Simulation summary

Task: estimate the r2SCAN result for rhombohedral perovskite AlBiO3.
Answer: V/N 11 A^3/atom

Task: estimate the PBE result for Hf3N5TiZr (Imm2, #44) (shear strain of +4.5% between the [010] and [100] directions).
Answer: N(E) within ~0.2 eV of E_F 0.345 states/eV per atom, strain energy 9.184 meV per atom and shear stress 5.828 GPa

Q: What does PET-OMAD-S (machine-learned potential) give for Be7HgSe6Te2 (Amm2, #38) (remark: without LO-TO splitting)?
A: The maximum zone-center phonon frequency (no LO-TO splitting) is 563 cm^-1.

Q: What does PBE+U give for As6Eu2Sn2Sr3 (Pbam, #55)?
A: The length of lattice vector a is 12.59 Å, the b lattice parameter is 14.11 Å and the lattice parameter c is 4.308 Å.

Task: estimate the PBE+U result for CsCrGeO4 (Pna21).
Answer: length of lattice vector a 9.411 Å, b lattice parameter 9.564 Å and lattice parameter c 5.831 Å

Q: What does PBE+D3(BJ) give for NbS4Se4V3 (P3m1, #156)?
A: The V/N is 18 A^3/atom.

Q: What does RPBE give for Pb3HgVP4 (P-43m) (at 8 GPa) (remark: doubtful)?
A: The N(E) within ~0.2 eV of E_F is 0.485 states/eV per atom.

Task: estimate the PBE0@PBE result for a sheet of Bi3AsSe6.
Answer: theoretical VBM–CBM gap 1.7 eV

Q: What does GFN1-xTB (tight binding) give for C3Ge5 (P-43m, #215) (+2% uniaxial strain parallel to [001]) (remark: without LO-TO splitting)?
A: The maximum zone-center phonon frequency (no LO-TO splitting) is 506 cm^-1.

Task: estimate the PBEsol result for a sheet of Ga6TeSe3S2.
Answer: average in-plane Young's modulus of the sheet 72.00 N/m

Q: What does PBEsol give for CuGaSeTe (Cc)?
A: The length of lattice vector a is 8.176 Å, the b lattice parameter is 8.176 Å, the lattice parameter c is 7.027 Å, the mass per unit volume is 5.865 g cm⁻³, the mean nearest-neighbour distance is 2.442 Å and the ∠(a, c) of the conventional cell is 125.0 degrees.

Task: estimate the SevenNet-0 (machine-learned potential) result for tetragonal BaTiO3 (P4mm) (-1.5% biaxial strain in the (100) plane).
Answer: strain energy 3.573 meV per atom and average in-plane stress (tensile positive) -2.903 GPa

Q: What does PBE0 give for berthierite (FeS4Sb2) (+2.4% biaxial strain in (001), no Poisson relaxation)?
A: The theoretical E_g (direct) is 2.642 eV.

Q: What does PBE give for InN3Sc2 (I4/mmm, #139) ((001) in-plane biaxial strain of -1.5%)?
A: The strain energy is 6.604 meV per atom and the average in-plane stress (tensile positive) is -5.877 GPa.

Q: What does PBEsol give for O6SnSrTi2 (P4/mmm, #123)?
A: The V/N is 12 A^3/atom.

Q: What does PBEsol give for HfO8Zr3 (Pmm2, #25) ((100) in-plane biaxial strain of +0.8%)?
A: The electron effective mass m* is 0.80 mₑ.

Task: estimate the LDA result for BiCaMn2Sb (P3m1, #156) (remark: doubtful).
Answer: N(E) within ~0.2 eV of E_F 0.507 states/eV per atom

Task: estimate the r²SCAN+rVV10 result for Fe2SeTe (P4mm, #99) ((001) in-plane biaxial strain of -2.4%).
Answer: net magnetic moment μ 1.2 Bohr magnetons per atom

Q: What does PBE+U give for Ge2K2MnO6 (C2221, #20)?
A: The highest spin magnetic moment among all atomic sites is 4.580 Bohr magnetons.

Q: What does r2SCAN give for ZnAl2 (P-3m1) (-3% biaxial strain in the (0001) plane) (remark: doubtful: the k-mesh, or the interpolation on it, may be too coarse)?
A: The V/N is 15 A^3/atom.

Task: estimate the PET-MAD-S 1.6 (machine-learned potential) result for HfO3Sr (Imma, #74) (+0.5% uniaxial strain parallel to [100]).
Answer: V/N 14 A^3/atom

Q: What does r2SCAN give for O6Pb2TiZr (R3m, #160) ((0001) in-plane biaxial strain of +0.5%)?
A: The hole conductivity effective mass (directional harmonic mean) is 0.673 mₑ, the strain energy is 0.630 meV per atom and the average in-plane stress (tensile positive) is 1.488 GPa.

Task: estimate the SevenNet-l3i5 (machine-learned potential) result for HfO4Ti (P-421m, #113).
Answer: V/N 12 A^3/atom

Task: estimate the PBEsol result for a sheet of ZrSnSe2Te2 (+2.4% uniaxial strain along a shortest lattice vector).
Answer: σ_2D (uniaxial, tensile positive) 1.191 N/m